Computed values

GGA-PBEsol predicts that the (100) surface of FePt4Ni3 (I4/mmm) (7.6 Å film) has a work function Φ of 5.32 eV. r²SCAN gives MgZr6Sn (P-6m2) a C<sub>33</sub> of 178.2 GPa, a C<sub>44</sub> of 43.96 GPa, a polycrystalline Poisson's ratio ν (Hill average) of 0.291, a longitudinal wave velocity of the polycrystalline aggregate of 4.935 km s⁻¹, a polycrystalline transverse sound velocity of 2.680 km s⁻¹ and an elastic Debye temperature θ<sub>D</sub> of 315.8 K.